## C<sub>2</sub>H<sub>2</sub>Cl<sub>4</sub> (P2<sub>1</sub>/c), 2 GPa
GW (G0W0@r2SCAN) results
calculated energy gap: 8.08 eV

## Rh<sub>3</sub>Co<sub>4</sub>Ru (Cm)
PBEsol results
mean density of states in a window of roughly ±0.2 eV centred on E<sub>F</sub>: 1.471 states/eV per atom
spin polarization ratio near the Fermi energy: -5.10 %
largest single-site spin moment (m<sub>max</sub>): 1.375 μB